First-principles data

| formula | symmetry | case | functional | remark | result |
|---|---|---|---|---|---|
| P3_121 bismuth phosphate (10-10)/I-42d copper aluminum disulfide (101) junction | - | - | r2SCAN+rVV10 | - | work of separation W_sep 0.94 J/m²; interface dipole Δ -1.14 eV |
| K2MgPaS4 | P2/m | - | r2SCAN+rVV10 | - | atomization energy per atom 4.59 eV/atom; crystal density 3.85 g/cm³ |
| full-Heusler Fe2VGa | - | - | r2SCAN with spin–orbit coupling | - | μ_orb of Fe (spins ∥ c) 0.046 μB; m_orb(Fe) for M ∥ a 0.044 μB |
| Al2 Se5 | C2/m | - | HSE06 with spin–orbit coupling | - | thermopower S (undoped, T = 900 K) -437 uV/K |
| yavapaiite-type BaSn(PO4)2 | - | oxygen-site vacancy, Wyckoff position 4i (0.31, 0, 0.88), at the chemical potential limit that most favours the defect | r2SCAN with HSE06 band edges | further charges may be stable | formation energy (charge +2, Fermi level at VBM) -3.79 eV |
| Cu2 Ni1 Pd9 | P4/mmm | - | DFT (r2SCAN) | - | Ni-3d N(E_F) per eV per Ni atom 0.89; Pd-4d N(E_F) per eV per Pd atom 1.14; Cu-3d N(E_F) per eV per Cu atom 0.16 |
| interface between pentamagnesium digallide and germanium(110) | - | - | r2SCAN with HSE06 band edges | this method failed its lab check | p-type Schottky barrier height 0.04 eV |
| Al1 Cr1 W1 | P3m1 | - | r2SCAN with spin–orbit coupling | - | magnetocrystalline anisotropy energy per unit volume 0.010 MJ/m³; magneto-crystalline anisotropy energy E_MCA 0.0028 meV per magnetic atom |